DFT-PBEsol run on scandium trialuminide (#221), randomly distributed substitutional Ar on Sc sites, 2.9 defects per 100 lattice sites, i.e. 12% of the Sc sublattice finished: shortest Ar–Ar distance = 3.99 Å, shortest Ar–Sc distance = 4.05 Å, shortest Ar–Al distance = 2.84 Å, shortest Sc–Sc distance = 3.97 Å, shortest Sc–Al distance = 2.82 Å, shortest Al–Al distance = 2.80 Å